Simulation summary

We ran DFT-LDA on AlOF in Pmmn (compare: mixture) and found that its volume in LDA is 9.56 Å³ per atom and its formation energy in LDA is -3.535 eV per atom.